Computed values

crystal & symmetry & theory & remark & ΔH$_{f}$ [eV/atom] \\
\hline
trigonal Cu$_{5}$NiRh$_{4}$ & P3m1, no. 156 & DFT-HSE06 & doubtful: it includes the strain energy of another functional's geometry & 0.03 \\
monoclinic Ti$_{4}$Si$_{2}$SnPb & P2/m, no. 10 & DFT-PBEsol & - & -0.32 \\